{"formula": "Cu_4 cluster on OH/H-terminated Si(100)-(2×1) (one OH and one H per dimer, all OH on the same side of the dimer row)", "case": "minimum-energy configuration found, non-reacted with the surface", "xc": "rev-vdW-DF2", "remark": "the same calculation in r2SCAN+rVV10 missed its lab check; an atom lies within the surface; includes the cost of raising sunken adatoms to the surface; rests on an intact structure that is metastable against reacting with the surface; the flat form isn't level", "−E_form per atom of the adsorbed cluster, relative to isolated adatoms (positive = stable) [eV]": 0.60, "binding energy of one atom to the rest of the adsorbed cluster, relative to an isolated adatom (positive if bound) [eV]": 1.10}